DFT results

Compound  Functional  Remark  Result
O_i in a-InGaZnO4 (quench rate 3 K/ps)  DD-PBE0  a learned potential made the glass; not checked against measurements, and a related check on crystals missed  σ[ε(0/-2)], site-to-site 0.18 eV; standard deviation over sites of the (0/-2) transition level above the valence band maximum 0.16 eV
one N atom replacing one O atom in amorphous In-Ga-Zn oxide (In:Ga:Zn atomic ratio 4:1:1)  HISS  a learned potential made the glass; not checked against measurements, and a related check on crystals missed  σ[ε(+1/-1)], site-to-site 0.25 eV; standard deviation over sites of the (+1/-1) transition level above the valence band maximum 0.29 eV